Task: estimate the r2SCAN+rVV10 result for the band of the rock of CH2 bonded to two C (mixed with the rock of CH3 bonded to C; one mode per cell) at the reacting site before the step O-H* + O-Ru(EtCp)* → (O)2Ru* + EtCpH (earlier: Ru(EtCp)(dmpd) binds at O-H and loses dmpd as Hdmpd; dmpd = 2,4-dimethylpentadienyl) on amorphous SiO2 with 4.1 OH/nm² (in-plane cell area of 1.5 nm²) (remark: such values missed their lab check in r2SCAN+rVV10; one small patch, and a learned potential made the glass).
Answer: harmonic wavenumber 793 cm-1 and harmonic wavenumber with D in place of H 607 cm-1